Calculated properties

| Formula | Symmetry | System | Method | Wire grid polarizer contrast ratio at 248 nm [dB] | 248 nm transmittance as a wire-grid polarizer [%] |
|---|---|---|---|---|---|
| Mn4O9Sb2 | P-3c1 | - | Meep, on r²SCAN with the gap of HSE06 | 2.8 | 89 |
| Ti6In2O | C2/m | gap: HSE06, wavelength: 248, period: 100, width: 30, height: 150 | Meep, on PBEsol | 27.9 | 46 |
| As4Cu4Sr3 | P-3m1 | - | Meep, on r²SCAN | 26.9 | 44 |
| LiSrCd4 | P-6m2 | - | Meep, on r²SCAN | 11.7 | 40 |
| Ba2CuO3 | Immm | gap: G0W0, wavelength: 248, period: 100, width: 30, height: 150 | Meep, on r²SCAN+rVV10 with the gap of VASP's G0W0@r²SCAN | 14.1 | 60 |
| FeLa2O6Zn | R-3 | - | Meep, on r²SCAN with the gap of HSE06 | 34.5 | 43 |
| Ag2Cu5 | I4/mmm | - | Meep, on r²SCAN | 18.5 | 42 |
| rock-salt SnTe | - | - | Meep, on r²SCAN+rVV10 | 7.2 | 34 |